Computed values

Formula  Space group  Functional  Result
La4IrPS2  P2/m  r2SCAN+rVV10  plasma frequency 2.33 eV; rms band velocity at the Fermi level 2.65 ×10⁵ m/s; ρ_0 × λ 26.1 ×10⁻¹⁶ Ω m²; plasma frequency along the direction where it is lowest 1.93 eV; ω_p,max 2.83 eV; best-axis ρλ 18.8 ×10⁻¹⁶ Ω m²
Mn1 Ni1 P4  P2/m  r2SCAN  electron occupation of the 3d subshell per manganese atom 6.1; Mn 3d-band center vs. E_F (occupied states) -1.91 eV; electron occupation of the 3d subshell per nickel atom 8.7; Ni 3d-band center vs. E_F (occupied states) -3.09 eV; electron occupation of the 3p subshell per phosphorus atom 3.4; P 3p-band center vs. E_F (occupied states) -4.27 eV